crystal & space group & functional & result \\
\hline
K$_{3}$HBr$_{2}$ & P$\bar{3}$m1, No. 164 & r2SCAN+rVV10 shifted to the HSE06 gap & long-wavelength refractive index 1.61; high-frequency dielectric constant ε$_{∞}$ 2.59; index of refraction at 589 nm 1.64; long-wavelength birefringence 0.006; birefringence at 589 nm 0.006; Abbe no. 29 \\
SrHoCuS$_{3}$ & Cmcm, No. 63 & r2SCAN shifted to the HSE06 gap & long-wavelength refractive index 2.41; high-frequency dielectric constant ε$_{∞}$ 5.82; index of refraction at 589 nm 2.55; long-wavelength birefringence 0.079; birefringence at 589 nm 0.089; absorption threshold for vertical transitions at α = 1 μm⁻¹ 2.93 eV \\
CaTaO$_{2}$N & P2$_{1}$/c, No. 14 & r2SCAN shifted to the HSE06 gap & long-wavelength refractive index 2.49; high-frequency dielectric constant ε$_{∞}$ 6.20; index of refraction at 589 nm 2.70; long-wavelength birefringence 0.350; birefringence at 589 nm 0.497; absorption threshold for vertical transitions at α = 1 μm⁻¹ 2.52 eV \\
AgCuInCl$_{6}$ & C2, No. 5 & r2SCAN shifted to the HSE06 gap & long-wavelength refractive index 2.05; high-frequency dielectric constant ε$_{∞}$ 4.21; index of refraction at 589 nm 2.64; long-wavelength birefringence 0.108; birefringence at 589 nm 0.458; absorption threshold for vertical transitions at α = 1 μm⁻¹ 2.03 eV \\
C14H16O5 & P-1 & r2SCAN+rVV10 shifted to the HSE06 gap & long-wavelength refractive index 1.68; high-frequency dielectric constant ε$_{∞}$ 2.82; index of refraction at 589 nm 1.71; long-wavelength birefringence 0.203; birefringence at 589 nm 0.233; Abbe no. 32 \\
PbZrBr$_{6}$ & C2/m, No. 12 & r2SCAN+rVV10 shifted to the HSE06 gap & long-wavelength refractive index 2.17; high-frequency dielectric constant ε$_{∞}$ 4.69; index of refraction at 589 nm 2.30; long-wavelength birefringence 0.171; birefringence at 589 nm 0.245; Abbe no. 11 \\
CsRbGeS3 & C2/m & r2SCAN+rVV10 shifted to the HSE06 gap & long-wavelength refractive index 1.95; high-frequency dielectric constant ε$_{∞}$ 3.80; index of refraction at 589 nm 2.01; long-wavelength birefringence 0.111; birefringence at 589 nm 0.130; Abbe no. 21 \\
sodium bismuth tetrafluoride & P4/mmm & r2SCAN shifted to the HSE06 gap & long-wavelength refractive index 1.65; high-frequency dielectric constant ε$_{∞}$ 2.73; index of refraction at 589 nm 1.68; long-wavelength birefringence 0.026; birefringence at 589 nm 0.028; Abbe no. 43 \\